DFT results

According to r²SCAN, In5Al3N8 (Cm, no. 8) has a heat of formation of -0.59 eV per atom.